DFT results

Within rev-vdW-DF2//r2SCAN+rVV10, the etch step (*O)3Si(OH) + HF(g) + HF(g) → (*O)3SiF + HF(g) + H2O(g) (HF replacing OH, with a second HF as the proton's relay) on amorphous SiO2 with 4.1 OH per nm² (at a site where one Si atom starts bonded to O at 1.59, O at 1.61, O at 1.64, O at 1.65 Å, 1.45 nm² cell) (remark: not checked against measurements; one patch of a glass that a learned potential made; one site of one small amorphous model; the surface is metastable, as it has a lower form) is found to have an E_coads of both molecules before reaction (negative if bound) of -1.37 eV, a reaction energy from the separated reactants to the separated products of -0.09 eV, a lowest reaction energy found among the sites, separated reactants to separated products of -0.25 eV, a final-state energy before desorption, relative to the separated reactants of -0.80 eV and a co-desorption energy of the two gaseous products of 0.70 eV.